DFT results

With RPBE//r2SCAN+rVV10, we obtain for the ligand transfer F* + SiCl4 → Cl* + SiFCl3, which hands Cl to a top Si atom (originally bonded to 3 O and 1 F) on low-cristobalite SiO₂(101) with 4.9 F per nm² (1.63 nm² cell) (remark: not checked against measurements) an adsorption energy before reaction (negative if bound) of 0.25 eV, a reaction energy (from the separated reactants to the separated products) of 0.06 eV, a reaction energy (from the separated reactants to the adsorbed products, before desorption) of 0.27 eV and a desorption energy of the gaseous product of -0.21 eV. With HSE06-D3(BJ)//r2SCAN+rVV10, we obtain for the reaction Ge-H* + SiMe3(NMe2) → Ge-SiMe3* + HNMe2 (ligand exchange on a hydrogen-ended surface) on Ge(100)-(2×1), with one H on each dimer atom (1.28 nm² cell) (remark: not checked against measurements) an adsorption energy before reaction (negative if bound) of -0.59 eV, a reaction energy (from the separated reactants to the separated products) of -0.34 eV, a reaction energy (from the separated reactants to the adsorbed products, before desorption) of -0.69 eV and a desorption energy of the gaseous product of 0.35 eV. Calculations on the etch step (*N)2(*NH)Si(OH) + HF(g) → (*N)(*NH)SiF(OH) + *NH (HF breaking the Si-N back bond (to *N), with a neighbouring group of the surface as the proton's relay) on β-Si₃N₄(0001) surface with 6.0 OH groups and 6.0 NH groups per nm² (1.50 nm² cell) with HSE06-D3(BJ)//r2SCAN+rVV10 with a ωB97M-V cluster correction (remark: not checked against measurements; the surface is metastable, as it has a lower form) yield an adsorption energy before reaction (negative if bound) of -0.50 eV and a reaction energy (from the separated reactants to the product) of 0.15 eV. With RPBE//r2SCAN+rVV10, we obtain for the reaction SiH4(g) → SiH3* + H* (dissociative adsorption; SiH3 goes to the Ge atom and H to the Si atom) at neighbouring atoms of two dimers in one row (bare Si and bare Ge) on clean Si(001)-(2×1) (2.36 nm² cell) (remark: not checked against measurements) an adsorption energy before reaction (negative if bound) of 0.18 eV. With HSE06-D3(BJ)//r2SCAN+rVV10, we obtain for the reaction Al(CH3)3(g) + H* → Al(CH3)2* + CH4(g) (exchange with a surface group; the molecule's C atom bonds to the surface group's H atom, and the rest of the molecule stays on the surface) at a surface P atom on H-covered In₀.₅Ga₀.₅P(001), 2×2 reconstructed (one H on each dimer, 1.28 nm² cell) (remark: not checked against measurements; one random arrangement of the alloy) an adsorption energy before reaction (negative if bound) of -1.34 eV, a reaction energy (from the separated reactants to the separated products) of -1.10 eV, a reaction energy (from the separated reactants to the adsorbed products, before desorption) of -1.39 eV and a desorption energy of the gaseous product of 0.29 eV. Calculations on the reaction BH3(g) → BH2* + H* (dissociative adsorption) at two neighbouring top atoms (bare Si and bare Si) on otherwise hydrogen-terminated Si(111) surface (1.15 nm² cell) with rev-vdW-DF2//r2SCAN+rVV10 (remark: not checked against measurements) yield an adsorption energy before reaction (negative if bound) of -1.45 eV and a reaction energy (from the separated reactants to the product) of -2.33 eV. Calculations on the ligand transfer O* + Hhfac → O-H* + hfac*, which hands hfac to a top Hf atom (originally bonded to 5 O) on bare amorphous HfO2 (1.19 nm² cell) with RPBE//r2SCAN+rVV10 (remark: not checked against measurements; one patch of a glass that a learned potential made) yield an adsorption energy before reaction (negative if bound) of -0.08 eV and a reaction energy (from the separated reactants to the product) of -1.22 eV. With rev-vdW-DF2//r2SCAN+rVV10, we obtain for the reaction RuCp2 → Ru(C5H5)* + C5H5* (dissociative adsorption) on bare Al(111) (1.10 nm² cell) (remark: not checked against measurements) an adsorption energy before reaction (negative if bound) of -0.53 eV, a reaction energy (from the separated reactants to the product) of -1.58 eV and a reaction energy (from the separated reactants to the product, at the best site found) of -1.81 eV. With RPBE//r2SCAN+rVV10, we obtain for the etch step ClF3(g) → ClF2 (on 1 O) + F (on 1 Mo) (ClF3 breaking its Cl-F bond) on bare (010) face of alpha-phase MoO₃ (1.29 nm² cell) (remark: not checked against measurements; the slab may be too thin) an adsorption energy before reaction (negative if bound) of 0.31 eV and a reaction energy (from the separated reactants to the product) of 0.84 eV. With r2SCAN+rVV10, we obtain for the reaction N-H* + HfCl4 → N-HfCl3* + HCl (first ligand exchange) on AlN(10-10), with one NH2 on each top Al and one H on each top N (0.93 nm² cell) (remark: not checked against measurements) an adsorption energy before reaction (negative if bound) of -2.24 eV and a reaction energy (from the separated reactants to the separated products, at the best site found) of -0.55 eV. With ωB97M-V//r2SCAN+rVV10, we obtain for the reaction SiCl2(g) + CH3* → CH2(SiHCl2)* (insertion in a surface bond) at a surface Si atom on otherwise H-covered 4H-SiC(0001) (a neighbouring Si bears H, 0.98 nm² cell) (remark: not checked against measurements) an adsorption energy before reaction (negative if bound) of -0.36 eV and a reaction energy (from the separated reactants to the product) of -1.49 eV. Calculations on the ligand transfer F* + Si(CH3)3(NMe2) → NMe2* + SiF(CH3)3, which hands NMe2 to a top Zr atom (originally bonded to 6 F) on beta-ZrF₄ (100) (1.54 nm² cell) with rev-vdW-DF2//r2SCAN+rVV10 (remark: not checked against measurements) yield an adsorption energy before reaction (negative if bound) of -1.38 eV, a reaction energy (from the separated reactants to the separated products) of -0.27 eV, a reaction energy (from the separated reactants to the adsorbed products, before desorption) of -0.86 eV and a desorption energy of the gaseous product of 0.59 eV. With r2SCAN+rVV10, we obtain for the reaction B(C2H5)3(g) → B(C2H5)2* + C2H5* (dissociative adsorption; B(C2H5)2 goes to the N atom and C2H5 to the Ga atom) at two top atoms that surface each other across a trough (bare Ga and bare N) on bare GaN(10-10) (1.32 nm² cell) (remark: not checked against measurements) an adsorption energy before reaction (negative if bound) of -1.65 eV and a reaction energy (from the separated reactants to the product) of -1.88 eV. Calculations on the ligand transfer F* + SiCl4 → Cl* + SiFCl3, which hands Cl to a top Al atom (originally bonded to 2 O and 2 F) on a-Al₂O₃ with an areal fluorine density of 7.2×10¹⁴ cm⁻² (1.11 nm² cell) with ωB97M-V//r2SCAN+rVV10 (remark: not checked against measurements; one patch of a glass that a learned potential made; the surface is metastable, as it has a lower form) yield an adsorption energy before reaction (negative if bound) of -0.57 eV, a reaction energy (from the separated reactants to the separated products) of -0.32 eV, a reaction energy (from the separated reactants to the adsorbed products, before desorption) of -0.68 eV and a desorption energy of the gaseous product of 0.36 eV. With r2SCAN+rVV10, we obtain for the reaction H2 → H* + H* (dissociative adsorption) on Ru(0001), with a quarter layer of O in hcp hollows (2×2) (1.01 nm² cell) (remark: not checked against measurements) an adsorption energy before reaction (negative if bound) of -0.70 eV, a reaction energy (from the separated reactants to the product) of -0.73 eV and a reaction energy (from the separated reactants to the product, at the best site found) of -0.87 eV. With r2SCAN+rVV10, we obtain for the ligand transfer F* + Sn(acac)2 → acac* + SnF(acac), which hands acac to a top La atom (originally bonded to 9 F) on (0001) facet of LaF₃ (1.33 nm² cell) (remark: not checked against measurements) an adsorption energy before reaction (negative if bound) of -1.53 eV and a reaction energy (from the separated reactants to the adsorbed products, before desorption) of -1.17 eV. With r2SCAN+rVV10, we obtain for the reaction HfCl4 → HfCl3* + Cl* (dissociative adsorption) on bare bixbyite In2O3(111) (1.78 nm² cell) (remark: not checked against measurements; other bonds change too) an adsorption energy before reaction (negative if bound) of -2.75 eV and a reaction energy (from the separated reactants to the product) of -2.82 eV. Calculations on the ligand transfer O* + SOCl2 → O-SOCl* + Cl*, which hands Cl to a top Mg atom (originally bonded to 5 O) on clean (100) surface of MgO (1.41 nm² cell) with rev-vdW-DF2//r2SCAN+rVV10 (remark: not checked against measurements) yield an adsorption energy before reaction (negative if bound) of -1.55 eV and a reaction energy (from the separated reactants to the product, at the best site found) of -1.15 eV. With r2SCAN+rVV10, we obtain for the reaction Ga(CH3)3(g) → Ga(CH3)2* + CH3* (dissociative adsorption; Ga(CH3)2 goes to the As atom and CH3 to the In atom) at two bonded surface atoms (bare In and bare As) on clean InAs(110) (1.57 nm² cell) (remark: not checked against measurements) an adsorption energy before reaction (negative if bound) of -1.06 eV and a reaction energy (from the separated reactants to the product) of -1.14 eV.